Calculations on the (110) surface of Sr4Bi3 (I-43d) with r2SCAN+rVV10 yield a surface energy of 0.70 J/m2. Calculations on ThNF (R-3m) with r2SCAN+rVV10 yield a density of 9.43 g/cm³, an energy above competing phases of -117 meV/atom and a cohesive energy of 7.19 eV/atom. With r2SCAN, we obtain for Co$_{2}$AlB$_{2}$ (I4$_{1}$/amd, No. 141) a density of 6.20 g/cm³, an energy above competing phases of 86 meV/atom, a cohesive energy of 5.33 eV/atom and a states at Fermi level of 0.39 per eV per atom. Calculations on Ta$_{2}$CuN (P6$_{3}$/mmc, No. 194) with r2SCAN yield a volume of 13.4 Å³/atom. Calculations on BaFe$_{2}$Co (Cmcm, No. 63) with r2SCAN yield an energy of formation of 0.45 eV/atom. Calculations on MgCoSc$_{2}$SbI$_{4}$(0001) surface (P3m1, No. 156) (nonmagnetic calculation) with r2SCAN+rVV10 yield a surface energy of 0.11 J/m2. With r2SCAN, we obtain for Na$_{2}$Te$_{2}$O$_{7}$ (Imma, No. 74) an energy of formation of -1.38 eV/atom. Calculations on BaRhCu (Imma) with r2SCAN+rVV10 yield a net moment of 0.00 μB/atom.